Simulation summary

crystal, space group, theory, E_form [eV atom⁻¹]
Cs₇Mn₂Br₁₁, "C2/m, No. 12", r²SCAN+rVV10, -1.78
LuYO₂I₂, "Pmma, No. 51", r²SCAN+rVV10, -3.00
ScCuZnP₂, "P3̄m1, No. 164", r2SCAN, -0.80
Hf2GeO6, P321, HSE06, -2.96
Cs₅Co₂Fe₂O₉, "P1, No. 1", r²SCAN+rVV10, -1.62
Hf₄Ta₂O₁₃, "P1̄, No. 2", PBE, -3.14
ZnMnO2, P3m1, r²SCAN+U, -1.82
antiperovskite manganese copper nitride, -, r2SCAN, -0.32
Cr3Si-type Zr₃Hg, -, r2SCAN, -0.22
Y2Se3, Fddd, r2SCAN, -2.20
LiMn₂Ga₂As₄, "C2, No. 5", r2SCAN, -0.39
Zn₄Ni₂GeO₈, "I4/mmm, No. 139", PBEsol, -1.26
K₁₃Fe₄O₁₇, "P1̄, No. 2", r²SCAN+U, -1.49
Ru₃Sb₂TeS₃, "Pc, No. 7", PBE, -0.36
NaBe₁₃, "Fm3̄c, No. 226", r²SCAN+rVV10, 0.04
Co4InAs3, Imm2, r2SCAN, -0.13
Li₅Fe₆P₆, "Cmm2, No. 35", r2SCAN, -0.54
ErMo₂Al₄C, "I4/mmm, No. 139", r2SCAN, -0.18
sodium hexabromorhenate (Na₂ReBr₆), "R3̄, No. 148", r²SCAN+rVV10, -1.04
HfRuSb, P-62m, r2SCAN, -0.50
LaAc₃Fe₄O₁₂, "R3̄c, No. 167", r²SCAN+U, -2.84
MoSi, "P4/nmm, No. 129", r2SCAN, -0.37
Li2Cu2HfS4, P222, PBE, -0.98
FeIrO₃, "R3c, No. 161", r2SCAN, -1.13